DFT results

formula; system; theory; remark; quadrupole coupling C_Q of ¹⁷O [MHz]
amorphous form of InGaZnO4; "O atom (bonded to 1 Ga and 2 Zn; to 1 In, 1 Ga and 1 Zn without the defect; 2.18 Å from the defect) at an O vacancy (charge +2; the missing O was bonded to 1 In, 1 Ga and 1 Zn; nearest metals Zn at 2.3 Å, In at 2.6 Å, Ga at 2.7 Å, Zn at 3.2 Å and In at 3.4 Å)"; HSE06 on r2SCAN geometries; "such values missed their lab check; a learned potential made the glass"; 4.74